First-principles data

Calculations on SnGeSi2O8 (C2) with HSE06@PBE yield a calculated bandgap energy of 5.28 eV. Calculations on the (10-10) surface plane of NaNbS2 (P63/mmc, hexagonal) (14.8 Å thick layer) with GGA-PBE yield a surface formation energy of 1.20 J/m². Calculations on a (001) slab of AuSn4 (~10 Å thick, outermost Sn replaced by Sb) with GGA-PBE yield an E_vac − EF of 4.16 eV. With GGA-PBE, we obtain for NdMn6Si3Ge3 (P3m1, trigonal) a magnetic moment per atom of 1.07 μB/atom. Calculations on the (010) surface plane of Cs3OCl (Pnma, orthorhombic) (4.5 Å thick layer) with GGA-PBE yield an average nearest-neighbor distance of 2.801 Å, a vertical distance between the film's topmost and bottommost nuclei of 3.604 Å and a minimum nearest-neighbour distance of 2.592 Å. With optB86b-vdW, we obtain for a sheet of Sn2S3Se (Cm) (2 layers) (remark: doubtful) an EA of 5.27 eV. Calculations on AlIn5PAs5 (Pm, monoclinic) with r²SCAN yield a calculated bandgap energy of 0.49 eV. Calculations on MoPb2 (P6422) with MACE-MPA-0 (machine-learned potential) yield a Voigt–Reuss–Hill shear modulus of 30.95 GPa, an E_Hill of 81.11 GPa, a stiffness matrix element C11 of 92.66 GPa, a stiffness matrix element C12 of 36.75 GPa, a stiffness matrix element C13 of 69.55 GPa and a stiffness matrix element C33 of 167.0 GPa. Calculations on ordered Sn0.5Si0.5 (I-4m2, tetragonal) with GGA-PBEsol (remark: doubtful: it includes the strain energy of another functional's geometry) yield a mixing energy relative to Sn and Si in the I41/amd structure of 195.3 meV/atom. Calculations on an isolated sheet of ordered In0.5Ga0.5S (P-3m1, trigonal) (3-layer slab) with PBE+D3(BJ) yield a cleaving energy of 0.29 J/m². Calculations on a neutral Ni-on-Al antisite defect (14-fold site) in Ru2CoNiAl4 (R-3m, rhombohedral) (32-atom cell, μi = μi(pure element)) with GGA-PBEsol yield an energy of formation of 2.07 eV. Calculations on ordered InP0.5As0.5 (I-42d, tetragonal) with GGA-PBE yield a formation energy of -0.24 eV atom⁻¹. Calculations on a neutral vacant Ga site (next to 3 As and 1 P) in ordered Ga0.4Al0.6P0.8As0.2 (Cm, monoclinic) (30-atom cell, μi = μi(pure element)) with GGA-PBEsol (remark: doubtful) yield an energy of formation of 3.32 eV. Calculations on 3R-CuInO2 with HSE yield a calculated bandgap energy of 1.52 eV. With RPBE, we obtain for the (110) surface plane of rutile SnO2 (10.1 Å thick layer) a valence band maximum below the vacuum level of 7.08 eV. When SnO2 (P42/mnm) is measured, the ionisation energy is 7.9 eV. With r²SCAN+rVV10, we obtain for the (11-20) surface plane of CoNi (R-3m, rhombohedral) (6.1 Å thick layer) (remark: doubtful) a DOS spin polarization near EF of -74.62 %. Calculations on CoNiCu (I4mm, tetragonal) with EAM (force field) (remark: without LO-TO splitting) yield a top zone-centre optical mode of 270 cm⁻¹. Calculations on a sheet of rhombohedral BiI3 (R-3) (1 layer) with r²SCAN+D3(BJ) yield an average nearest-neighbor distance of 3.094 Å, a vertical distance between the top and bottom atoms of 3.626 Å and a cell length a of 7.608 Å. With GGA-PBE, we obtain for a substitutional S impurity at the Se site in a sheet of ordered AlTe0.5Se0.5 (sublattice concentration 1/12) a cell length a of 3.941 Å, a vertical distance between the top and bottom atoms of 5.095 Å, a doped-site bond distance d_avg, averaged over the 3 nearest neighbours of 2.395 Å and a per-atom area change ΔA/A0 of -0.410 %. With GGA-PBE, we obtain for Ni2PI (Pmn21, orthorhombic) a formation energy of -0.15 eV atom⁻¹. Calculations on a neutral vacant Sb site in PdPtSbBi (P3m1, trigonal) (supercell of 36 atoms) with GGA-PBE yield a mean outward NN displacement Δr around the defect of 0.174 Å and a greatest distance moved by any host atom of 0.277 Å. With GGA-PBE, we obtain for N substituting for S in zinc-blende ZnS (F-43m) (6.25% N) a cell length a of 5.389 Å, a doped-site bond distance d_avg, averaged over the 4 nearest neighbours of 1.978 Å and a per-atom volume change ΔV/V0 of -3.216 %. With HSE06@PBE, we obtain for Te substituting for I in CdHgBr2I2 (P-4m2) (1 in 8) (remark: doubtful) a calculated largest energy gap near the Fermi level of 1.085 eV. Calculations on LiSr3IrO6 (R-3c) with GGA-PBEsol yield a formation energy of -2.23 eV atom⁻¹. With r²SCAN, we obtain for the (010) surface plane of CdHg2Te3 (Imm2, orthorhombic) (20.8 Å thick layer) an EA of 4.57 eV. Calculations on a substitutional In impurity at the Cd site (site 4 of 6) in Cd6MgSeTe6 (Cm, monoclinic) (16.7% In doping) with GGA-PBE yield a cell length a of 20.05 Å, a length of lattice vector b of 4.774 Å, a lattice parameter c of 11.30 Å, a doped-site bond distance d_avg, averaged over the 4 nearest neighbours of 2.872 Å and a per-atom volume change ΔV/V0 of 2.473 %. With GGA-PBE, we obtain for a substitutional In impurity at the Sn site (site 2 of 6) in ordered Sn0.375Ge0.625 (P3m1, trigonal) (16.7% In doping) a cell length a of 4.296 Å, a lattice parameter c of 28.39 Å, a doped-site bond distance d_avg, averaged over the 4 nearest neighbours of 2.670 Å and a per-atom volume change ΔV/V0 of -0.088 %. Calculations on the (110) surface plane of zinc-blende SiC (H-passivated thin film, t = 9.2 Å) with GGA-PBE yield a valence band maximum below the vacuum level of 5.10 eV. With SevenNet-l3i5 (machine-learned potential), we obtain for a neutral Co-on-Ag antisite (next to 6 Ag, 3 Al and 3 Co) in CoAg2Al3 (P3m1) (24-atom cell, from the pure elements) an energy of formation of -0.43 eV. Calculations on a substitutional Hf impurity at the Nb site in Cr3Si-type Nb3Al (sublattice concentration 1/24) with r²SCAN yield a ΔE_sub of 0.07 eV. Calculations on orthorhombic Co2Si with r²SCAN (remark: doubtful: it includes the strain energy of another functional's geometry) yield a formation energy of -0.33 eV atom⁻¹. As measured, it has a formation enthalpy of -27.6 kcal/mol (298 K, listed as formation energy). Calculations on the (010) surface of SnGeTe2 (Cm) (8.6 Å film) with LDA yield a valence band maximum below the vacuum level of 4.69 eV.